1. Mo solute atom at the [001] symmetric tilt Σ5 (210) grain boundary in face-centred cubic Cu, one solute atom per 0.86 nm²: GGA-PBEsol (remark: the same calculation in r2SCAN missed its lab check) impurity segregation energy from substitutional solution in bulk copper, energetically most favourable site (negative if bound) -0.36 eV